First-principles data

LiV₄TlC₄₂S₈ [P3] was studied in DFT-r2SCAN, where its ΔH_f equals -0.26 eV per atom.